Simulation summary

amorphous oxide of In and Ga in the atomic ratio 3:1, O atom (bonded to 3 In and 1 Ga; 2.86 Å from the defect) at an O vacancy (charge 0; the missing O was bonded to 4 In; nearest metals In at 1.7 Å, In at 2.3 Å, In at 2.6 Å, In at 2.7 Å and Ga at 2.9 Å)
functional: r2SCAN
remark: not checked against measurements; a learned potential made the glass; it may ionize in a larger cell; with the core hole its sign may differ
O 1s XPS binding energy shift (initial-state approximation) referenced to the mean of all O sites in the defect-free film: 0.14 eV
initial-state O 1s core-level shift (CLS) from the same atom's binding energy in the pristine structure: -0.24 eV

sixfold-coordinated site on ScF3(100), reaction Sc* + F* + H(Me2amd)(g) → Sc(Me2amd)* + HF(g) (Me2amd = N,N'-dimethylacetamidinate) at a top Sc atom (originally bonded to 6 F), A = 1.62 nm² per surface cell
functional: HSE06-D3(BJ)//r2SCAN+rVV10
remark: not checked against measurements
reaction energy of the ligand's uptake: -0.24 eV

decomposition of adsorbed Mo(HBr)NBr2 to adsorbed MoNBr2 and HBr over the Mo/N-terminated (001) surface of β-Mo2N
functional: optB88-vdW//rev-vdW-DF2
remark: the same calculation in rev-vdW-DF2 missed its lab check; a bond is so stretched that an adsorbate may be little more than its pieces; the saddle has no imaginary mode on a rigid slab
activation energy from the adsorbed reactant: 0.00 eV

molybdenum phosphide in P-6m2, no. 187, vacancy-assisted lanthanum migration, substituting for Mo, as a complex with a vacant Mo site
functional: PBEsol on r2SCAN geometries
remark: the same calculation in r2SCAN missed its lab check; a structure wasn't relaxed in its final electronic state; a saddle isn't fully relaxed; an upper bound
activation energy of diffusion at a fixed vacancy concentration: 3.65 eV

near-interfacial O_i defect in an a-HfO2/a-SiO2 stack, z = 3.4 Å into a-HfO2 (z = 0 at interface 2), nearest bonded atoms 2 O at q = +2 and 4 Hf at q = -2, εF = ε_VBM of a-HfO2, μ set by molecular O2
functional: r2SCAN
remark: one site in one model; includes a wider rearrangement of the stack; the defect moves or rebonds away from this site; not checked against measurements
defect formation energy in charge state -2: 3.34 eV

cubic indium(III) phosphide in F-43m, no. 216, carbon at the indium position, relaxed off-site C configuration, -1 charge state
functional: r2SCAN
remark: rough, as its electronic state depends on the k-points
C–P distance for the 3 nearest P atoms among the neighbors of C and of its initial site: 1.83 Å
C–P stretching force constant for the 3 nearest P atoms among the neighbors of C and of its initial site: 10.3 eV/Å²
4th shortest C···P contact distance among P atoms adjacent to C or to its initial position: 3.29 Å
C–P stretching force constant for the 4th nearest P among the neighbors of C and of its initial site: 0.5 eV/Å²

gaseous GaFCl, name: chlorofluorogallium
functional: binary-encounter-Bethe (BEB) theory on G0W0 levels//ωB97X-D3(BJ)
remark: this method missed its lab check
peak total electron-impact ionisation cross-section: 7.33 Å²

Mo diffusion along the Σ11 (113)[1-10] symmetric tilt grain boundary in fcc Rh
functional: PBEsol
remark: the same calculation in r2SCAN missed its lab check
segregation energy relative to the most stable site in bulk Rh (negative = favourable): -0.01 eV

bare rutile TiO2(110), reaction H2O → OH* + H* (dissociative adsorption), 1.15 nm² cell
functional: r2SCAN+rVV10
remark: this method missed its lab check on barriers; sensitive to the slab's thickness
activation energy with respect to the adsorbed reactant: 0.21 eV
transition-state energy relative to the separated reactants: -0.92 eV
reverse barrier: 0.32 eV

chlorine-terminated Ge(001)-2×1 surface, reaction Si2H6(g) + Cl* → SiH3* + SiH3Cl(g) (exchange with a surface group; the two bonds swap partners) at a surface Ge atom, lateral cell area of 2.56 nm²
functional: ωB97M-V//r2SCAN+rVV10
remark: not checked against measurements
activation energy with respect to the adsorbed reactant: 2.02 eV
transition-state energy relative to the separated reactants: 1.75 eV
activation energy of the reverse reaction starting from the adsorbed products: 2.91 eV
max(Ej − Ei) over all states i and later states j of the reaction path, including the desorbed state: 2.02 eV

the aqueous oxidation of the Ge-Si bond of GeH2(SiH3)-SiH3 (a cluster model of SiGe) by HO2⁻, 4 further explicit waters, etchant at 1 mol/L, an alternative to the lowest path found, multistep oxidation
functional: ωB97M-V/C-PCM//B3LYP-D4
remark: this method missed its lab check; ωB97M-V's barriers for Ge and SiGe are far above those from measured etch rates
largest free energy barrier at 25 °C measured from the reactants or any preceding minimum: 39.4 kJ mol⁻¹

extra W atom in phosphosilicate glass with one P to eight Si, charge state 0, averaged over the lowest-energy site in each cell
functional: r2SCAN
remark: not checked against measurements; the glass is a bond-switching model
dissolution energy relative to bulk W: 2.72 eV
E_sol vs. isolated W atom: -5.21 eV

the reaction H2* → 2 H* on Mo(110) precovered with 12.5 NH per nm², 1.12 nm² cell
functional: harmonic transition-state theory on RPBE//rev-vdW-DF2
log₁₀ of the forward rate constant kf (s⁻¹) at 200 °C: 8.7
log₁₀ of the forward rate constant kf (s⁻¹) at 300 °C: 9.0
log₁₀ of the forward rate constant kf (s⁻¹) at 400 °C: 9.3
log10 of the backward rate constant in site⁻¹ s⁻¹ at 300 °C and unit coverages: 7.5
log10 of the reactive sticking coefficient at 300 °C, neglecting site blocking by the layer: -4.3

α-cristobalite SiO2(101) slab terminated by 4.9 single Si–OH groups per nm² of surface, etch step (*O)3Si(NH2) + HF(g) + H2O(g) → (*O)2SiF(NH2) + *OH + H2O(g) (HF breaking the Si-O back bond, with H2O as the proton's relay), 1.63 nm² slab model
functional: HSE06-D3(BJ)//r2SCAN+rVV10
remark: not checked against measurements; a proton is already shared or passed in the adsorbed state; other bonds change too
pre-reaction coadsorption energy of the two molecules (negative values indicate binding): -1.55 eV

reaction of HF(aq) with the low-k SiOCH model cluster Si(OH)3-CH3 that cleaves the Si–C bond, associative pathway, 4 additional explicit waters, etchant concentration 1 mol/L
functional: r2SCAN-D4/SMD//B3LYP-D4
remark: this method missed its lab check
Gibbs free energy of association of the separated reactants into the reactant complex at 25 °C: 11.0 kJ mol⁻¹
G_rel of the 1st TS (Si–F formation with 2-fold H transfer, 25 °C, separated reactants as reference): 59.3 kJ mol⁻¹
Gibbs free energy of the intermediate (adduct) relative to the separated reactants at 25 °C: 28.3 kJ mol⁻¹
ΔG(TS2) vs. separated reactants (Si–C scission, 4 H transfers, 25 °C): 150.8 kJ mol⁻¹
product-complex free energy at 25 °C, referenced to the free reactants: -95.3 kJ mol⁻¹

amorphous oxide of In and Zn in the atomic ratio 5:1, O atom (bonded to 3 In at 2.06 to 2.17 Å), melt-quench model no. 4, without defects
functional: LAK on r2SCAN geometries
remark: such values missed their lab check; a learned potential made the glass
¹⁷O quadrupole coupling constant (C_Q): 3.86 MHz

rhombohedral LAO in R-3c, no. 167, vacancy–nitrogen defect pair (V_La–N_O), lowest-energy structure taken separately for each charge
functional: DD-r2SCAN
remark: rough, as the host's stress is far from linear; not checked against measurements
Ω_rel for q = +2 with EF at the valence-band maximum: 6.6 Å³
defect relaxation volume in charge state +2 at EF = E_CBM: 3.9 Å³
gradient of formation energy against tensile biaxial strain, (001) plane, charge +2, p-type limit (EF at VBM): -160 meV/%
rate of change of the formation energy with uniaxial-stress tensile strain along [100], q = +2, Fermi energy at the valence band edge, lowest value over orientations: -126 meV/%
max ∂E_form/∂ε for [100] uniaxial stress, tension positive, maximum taken over orientations, charge state q = +2, εF = VBM: 22 meV/%

Ga3AlP4 in P-43m, Re on Al's site, an ordered alloy, in the growth that favours it most, with chemical potentials relative to the elements of -0.13 eV for Re and -0.83 eV for Al
functional: r2SCAN with HSE06 band edges
remark: not checked against measurements
defect formation enthalpy with the Fermi energy at midgap: 2.20 eV

bare wurtzite ZnO(10-10), reaction Sn(NMe2)4 → Sn(NMe2)3* + NMe2* (dissociative adsorption), 1.34 nm² cell
functional: r2SCAN+rVV10
remark: charge probably enters the slab's conduction band, so it's sensitive to the k-mesh and method
ZPE correction to the reaction energy, separated reactants → product: -0.04 eV

magnesia in Fm-3m, no. 225, niobium at the magnesium position, charge +2, spin 1/2, about D4h symmetry, nucleus: Nb with 6 O at 2.00 to 2.09 Å, part of the defect and with the most spin
functional: PBEsol on HSE06 geometries
net unpaired spin inside the atomic Voronoi polyhedron: 0.717 electrons

Ti substituting for W at the tetragonal WSi2(110)/Ta-terminated WC-type TaN(0001) coincidence interface, on the highest-compression W site, 1 solute per 0.71 nm², 4:9 surface-cell ratio, 0.2° in-plane rotation, TaN under 3.1% and 2.3% strain
functional: r2SCAN
remark: not checked against measurements; an idealized interface, with no sites tried inside the TaN
solute binding energy relative to a substitutional site in bulk WSi2, negative if bound: -0.13 eV

aluminum arsenide in F-43m, no. 216, Mn_Al substitutional defect at a 90° Shockley partial with Al core, Burgers vector 1/6⟨112⟩, line along ⟨110⟩, glide plane (111), core structure: glide set, with the double-period reconstruction, one defect per 16.1 Å of line
functional: HSE06 on r2SCAN geometries
remark: the same calculation in r2SCAN missed its lab check in Si
Eb to the dislocation (q = 0, Eb > 0 attractive): 1.07 eV

o-Hf0.5Zr0.5O2(100) on a-SiO2, O atom (bonded to 2 Hf at 2.06 to 2.36 Å and 2 Zr at 2.14 to 2.28 Å; 2.4 Å from the defect's centre; 5.4 Å into the orthorhombic Hf0.5Zr0.5O2 from the interface) at an O vacancy (charge +1; spin moment 1 μB; 4.5 Å into the orthorhombic Hf0.5Zr0.5O2 from the interface) in a stack
functional: PBEsol ΔSCF on HSE06 geometries
remark: atoms' shifts narrowly missed their lab check; one small model of the interface; the alloy is an ordered stand-in; the mean of any spin-split line
O 1s BE shift with respect to the mean line of pristine o-Hf0.5Zr0.5O2: 0.37 eV

near-interface O vacancy in HfO2/SiO2/strained Si0.5Ge0.5(001) (in-plane lattice constant of Si), 0.3 Å into the Si0.5Ge0.5 from interface 1, the upper (001) face of Si0.5Ge0.5 against SiO2, total charge 0, reaction: Si-Si + H2O → Si-OH + H-Si
functional: r2SCAN+rVV10
remark: one path at one site in one model; not checked against measurements
Ea (forward): 3.21 eV
reverse barrier: 1.60 eV
energy change of the reaction (products minus reactants): 1.61 eV

oxygen vacancy in amorphous In–Ga–Zn–O (In:Ga:Zn = 10:1:1)
functional: r2SCAN
remark: a learned potential made the glass; not checked against measurements
standard deviation among samples of the long-range migration barrier measured from the deepest site, charge +2: 0.18 eV

an extra La atom in amorphous TaN, relaxed from the largest voids, mean over sites
functional: r2SCAN
remark: this method missed its lab check; a learned potential made the glass; other atoms move most in some hops; some hops end in hardly any well; an estimate, as the glass settled further at some sites; single hops understate the barrier to diffusion
solution energy at the saddle point of the lowest-barrier hop, relative to bulk La: 2.24 eV

gaseous IrCp(NH3), name: ammine(cyclopentadienyl)iridium
functional: binary-encounter-Bethe (BEB) theory on G0W0 levels//ωB97X-D3(BJ)
remark: not checked against measurements
total ionization cross section at an incident electron energy of 8 eV: 1.57 Å²
total ionization cross section at an incident electron energy of 10 eV: 3.78 Å²
total ionization cross section at an incident electron energy of 12 eV: 6.03 Å²
total ionization cross section at an incident electron energy of 15 eV: 9.47 Å²
total ionization cross section at an incident electron energy of 20 eV: 14.7 Å²
total ionization cross section at an incident electron energy of 30 eV: 21.6 Å²

the reaction Ru(Me-amd)2(CO)2* → Ru(CH3NC(CH3)NCH2)(Me-amd)(CO)2* + H* on Ru(0001) precovered with 5.7 CO per nm², 1.59 nm² cell, Me-amd: N,N'-dimethylacetamidinate
functional: RPBE//rev-vdW-DF2
remark: the clean surface was searched harder than the layer
ΔΔE_TS (covered − clean, each vs. gas phase): 2.21 eV

the reaction Co(Me-amd)2(g) + 6 SiH2Cl2(g) → CoSi2(s) + 4 SiHCl3(g) + 2 C2H2(g) + 4 HCN(g) + 9 H2(g), Me-amd: N,N'-dimethylacetamidinate
functional: RPBE//rev-vdW-DF2
remark: this method missed its lab check, putting depositions too far uphill
electronic energy change of the reaction, ΔE: 8.36 eV
ΔrG at 200 °C, pi = 1 bar for every gas: -0.59 eV
ΔrG at 300 °C, pi = 1 bar for every gas: -2.10 eV
ΔrG at 400 °C, pi = 1 bar for every gas: -3.64 eV

cyclo[C(O)CH2CH2CHCHCH2CH2CH]_ad + O_ad → cyclo[C(O)CH2CH2CCHCH2CH2CH]_ad + OH_ad on the (111) surface of Pt
functional: harmonic transition-state theory on RPBE//rev-vdW-DF2
log10(kf/s⁻¹) at 200 °C, per site at unit coverages: 2.3
log10(kf/s⁻¹) at 300 °C, per site at unit coverages: 4.3
log10(kf/s⁻¹) at 400 °C, per site at unit coverages: 5.7
log10 of the backward rate constant in site⁻¹ s⁻¹ at 300 °C and unit coverages: 4.1

amorphous oxide of In and Ga in the atomic ratio 2:1, O atom (neighbours Ga at 1.80 Å (which has 4 O), Ga at 1.81 Å (4 O); 1.99 Å from the defect) at an O vacancy (charge 0; the missing O was bonded to 2 In and 1 Ga; nearest metals In at 1.7 Å, In at 1.7 Å, Ga at 2.6 Å, Ga at 3.1 Å and Ga at 3.3 Å)
functional: r2SCAN with half a core hole
remark: such values missed their lab check; a learned potential made the glass; it may ionize in a larger cell
O K-edge onset energy relative to that of the same atom in the defect-free cell: -0.68 eV
centre-of-gravity shift of the O K-edge absorption spectrum with respect to the same atom in the defect-free cell: -0.03 eV

Sr-Zr co-doped wurtzite AlN with 8.33% Sr and 8.33% Zr on the cation sites, no applied stress, one quasirandom Al40Sr4Zr4N48 supercell, single-domain homogeneous reversal by way of the h-BN-type structure
functional: r2SCAN
remark: the same calculation in r2SCAN+rVV10 missed its lab check; real films switch at far lower fields
intrinsic coercive field for forward switching, from the steepest slope of the energy path: 34.6 MV/cm
intrinsic coercive field from the maximum slope of the switching path, backward: 28.3 MV/cm